compound, space group, system, functional, remark, net spin magnetisation per cell [μ_B], largest atomic spin magnetic moment [μ_B]
In4Se3S, P3m1, "I substituting for Se (site 1 of 3), 1 in 12", DFT-LDA, doubtful, 0.000, 0.000